First-principles data

Compound & Space group & Case & Theory & Remark & Al–O stretching force constant for the nearest O atom [eV/Å²] & Al–O stretching force constant for the 2nd nearest O atom [eV/Å²] & Spring constant for stretching between aluminum and the 3rd closest oxygen atom [eV/Å²] & Spring constant along the line from aluminum to the 4th closest oxygen atom [eV/Å²] & Spring constant along the line from aluminum to the 5th closest oxygen atom [eV/Å²] & Spring constant along the line from aluminum to the 6th closest oxygen atom [eV/Å²] \\
\hline
monoclinic hafnium oxide & P2$_{1}$/c, #14 & Al$_{Hf}$ center, in the q = +1 charge state & hybrid DFT (HSE06) & rough, as a distortion around the defect is nearly unstable & 10.4 & 6.5 & 6.8 & 3.1 & 0.0 & -3.6 \\